{"formula": "Ge₃Si₃N₈", "sg": "Imm2", "xc": "r2SCAN", "me* [m_e]": 0.36}
{"formula": "rock salt hafnium(IV) carbide", "case": "(001) in-plane biaxial strain of +2%", "xc": "PBEsol", "mean atomic volume [Å³/atom]": 12.6}
{"formula": "LuMo6S8", "sg": "R-3", "xc": "PBEsol", "remark": "doubtful", "electronic density of states near the Fermi level (within about 0.4 eV) [states/eV per atom]": 0.272}
{"formula": "Li₂Ag₄O₃", "sg": "P3̄m1", "xc": "SevenNet-0 (machine-learned potential)", "remark": "without LO-TO splitting", "highest Γ-point phonon frequency [cm-1]": 463}